According to r²SCAN+rVV10, MgAl2O4 spinel [Fd-3m] has a net spin moment of 0.00 Bohr magnetons per atom.

According to r²SCAN+U+rVV10, BiCuO₂ [P2₁/m] has a net spin moment of 0.00 Bohr magnetons per atom.

According to r²SCAN, Hf₇B₁₀N₂ [R3̄m] has a net spin moment of 0.00 Bohr magnetons per atom.

According to r²SCAN, Mg₁₃Ti₃O₁₄ [Pm3̄m] has a net spin moment of 0.00 Bohr magnetons per atom.

According to r²SCAN+rVV10, KNbTe₂ [P6̄m2] has a net spin moment of 0.00 Bohr magnetons per atom.

At the r²SCAN+rVV10 level, Cu₄GeS₂F₄ [P4/mnc] shows a net spin moment of 0.00 Bohr magnetons per atom.

According to r²SCAN, CdTi2O5 [Cmcm] has a net spin moment of 0.00 Bohr magnetons per atom.

According to r²SCAN+rVV10, SrAgCuGeS₄ [I4̄] has a net spin moment of 0.00 Bohr magnetons per atom.